{"formula": "amorphous InGaZnO4", "case": "O atom (neighbours Ga at 1.89 Å (which has 4 O), Zn at 1.95 Å (4 O), In at 2.30 Å (6 O), In at 2.50 Å (5 O); 3.98 Å from the defect) at an O vacancy (charge +2; the missing O was bonded to 3 In and 1 Zn; nearest metals In at 2.1 Å, Zn at 2.2 Å, In at 2.4 Å, In at 2.9 Å and Ga at 3.0 Å), 1 eV broadening, energy scale calibrated to ZnO's measured peak", "xc": "r²SCAN with half a core hole", "remark": "such values missed their lab check; a learned potential made the glass", "oxygen K-edge XAS onset (0.25 Mb cross-section threshold) [eV]": 531.32, "centroid energy of the O K-edge absorption spectrum between 528 and 548 eV [eV]": 538.69, "O K-edge XAS peak position (1st of 3 peaks) [eV]": 533.0, "O K-edge photoabsorption peak location (no. 2 of 3) [eV]": 538.0, "oxygen K-edge NEXAFS peak position (3rd peak out of 3) [eV]": 540.3}